First-principles data

N1 O1 Sr4 (P2/m, No. 10), (001) facet; r2SCAN meta-GGA; work function 3.6 eV
Hf2 In1 Li1 S6 (I41/amd, No. 141), interstitial Cu; r2SCAN+rVV10; volume that one added Cu atom takes up -3.1 Å³; change of the cell's net moment with one Cu atom added 0.00 μB
Ni7 O24 Ti9 (R3, No. 146); r2SCAN meta-GGA; density 5.06 g/cm³; energy above competing phases 45 meV/atom; cohesive energy 6.13 eV/atom; states at Fermi level 0.32 per eV per atom
Au2 Ba1 Ge1 Se4 (I222, No. 23); r2SCAN+rVV10; shear modulus 10 GPa; Young's modulus 28 GPa
Al3 Ca3 Ge2 O14 Ta1 (P321, No. 150); HSE06 hybrid DFT; volume 12 Å³/atom
K2 Li2 S5 Zn3 (I-4, No. 82), (001) facet; r2SCAN meta-GGA; ionization energy 3.7 eV
ZnBe3Te4 (Pmn21); r2SCAN+rVV10; density 5.27 g/cm³; energy above competing phases 12 meV/atom; cohesive energy 3.39 eV/atom
Hf1 Ni1 Pd2 (P63/mmc, No. 194); r2SCAN meta-GGA; formation energy -0.7 eV/atom
Cr3 Ga1 W2 (P-3m1, No. 164), (01-11) facet; r2SCAN meta-GGA; work function 4.0 eV
Al1 Ga5 O9 (P-3, No. 147), interstitial H; the study of a defect in DD-RSH-CAM (with r2SCAN+rVV10's lattice and size correction); interstitial hydrogen's donor level below the conduction-band bottom, by DD-RSH-CAM 0.48 eV; defect's acceptor level by DD-RSH-CAM, above the valence-band top 6.05 eV; defect's deepest level by DD-RSH-CAM, from the nearer band edge 0.48 eV; formation energy of interstitial H⁺ at the valence-band top, from H2 gas, by DD-RSH-CAM -3.04 eV
B4 Bi1 Hf3 Hg1 (P3m1, No. 156); r2SCAN meta-GGA; volume 15 Å³/atom
B3 C26 N3 (R3m, No. 160), (11-20) facet; r2SCAN+D4; surface energy 5.0 J/m2
As1 In1 Te1 Zn1 (Pmn21, No. 31); r2SCAN+rVV10; volume 28 Å³/atom
stannite Ag2CdGeSe4; HSE06 with spin-orbit coupling; excess of the least direct gap over the band gap by HSE06 with spin-orbit coupling 0.00 eV; narrowing of HSE06's band gap by spin-orbit coupling 0.09 eV
Ag9 In4 (P-43m, No. 215), (110) facet; RPBE (remark: relaxed again to a volume 8% larger than its try's); adsorption energy of S by RPBE -0.64 eV
Y3O3(O2)2 (Cm); HSE06 hybrid DFT; computed band gap 1.6 eV
MnFe4Co6Si (Immm); r2SCAN meta-GGA; formation energy -0.3 eV/atom
O2 S1 Sc2 (P63/mmc, No. 194); r2SCAN meta-GGA; net magnetic moment 0.0 μB/atom
Se2 W1 (P63/mmc, No. 194), (0001) facet; HSE06, as a correction to r2SCAN+rVV10; ionisation energy by HSE06 4.97 eV; electron affinity by HSE06 at the most stable face 3.75 eV; vs experimental value: ionisation energy 5.3 eV ((0001) face, photoemission); Se2 W1 (P63/mmc): electron affinity 4 eV (n-type)
B3 Bi2 Br3 (P1, No. 1), (101) facet; r2SCAN+rVV10; surface energy 0.1 J/m2
As7 Cu23 Po1 S32 Zn1 (P1, No. 1); r2SCANh; formation energy -0.3 eV/atom
Ca3 Mg2 Te5 (P63/mmc, No. 194), (21-30) facet; r2SCAN+rVV10; surface energy 0.7 J/m2
As1 Ga1 Se1 Si1 (P-6m2, No. 187); HSE06+D3; formation energy -0.4 eV/atom
BaPtIn2 (Cmcm), (010) surface; r2SCAN meta-GGA; work function 2.2 eV